Computed values

According to MACE-MPA-0 (machine-learned potential), tetragonal Ag3CuAl4 intermetallic in P4/mmm, no. 123 has a ΔE_f of -0.05 eV/atom.